Simulation summary

NaInTe2 (space group I-42d); r2SCAN; magnetic moment 0.00 Bohr magnetons per atom
silver(I) carbonate (Ag2CO3) (space group P21/m); HSE06; magnetic moment 0.00 Bohr magnetons per atom
NaCa2 intermetallic (space group I4/mmm); r2SCAN; magnetic moment 0.00 Bohr magnetons per atom
K2RhP2 (space group Cmcm); r2SCAN+rVV10; magnetic moment 0.00 Bohr magnetons per atom
LiCaCd intermetallic (space group Pnma); PBEsol; magnetic moment 0.00 Bohr magnetons per atom
fluorite-type cobalt difluoride; HSE06; magnetic moment 0.00 Bohr magnetons per atom
trisilver tetroxide (Ag3O4) (space group Cmmm); r2SCAN; magnetic moment 0.00 Bohr magnetons per atom
HfTiCl4 (space group Pmmn); r2SCAN+D4; magnetic moment 0.00 Bohr magnetons per atom
Pb2Si5O12 (space group I-4); r2SCAN; magnetic moment 0.00 Bohr magnetons per atom
LiCu2TaO4 (lithium copper tantalum oxide) (space group C2/c); PBEsol; magnetic moment 0.00 Bohr magnetons per atom
Rb2ZrBr6 (space group Fm-3m); r2SCAN+rVV10; magnetic moment 0.00 Bohr magnetons per atom
SrHCl (space group P4/nmm); r2SCAN+rVV10; magnetic moment 0.00 Bohr magnetons per atom
KSbP2O8 (space group R-3); r2SCAN; magnetic moment 0.00 Bohr magnetons per atom
BiTlSeF2 (space group P3m1); r2SCAN+rVV10; magnetic moment 0.00 Bohr magnetons per atom
Na2HgSnS4 (sodium mercury tin sulfide) (space group I-4); r2SCAN+rVV10; magnetic moment 0.00 Bohr magnetons per atom
LiTi3Ir2Ga3 (space group P-62m); r2SCAN; magnetic moment 0.00 Bohr magnetons per atom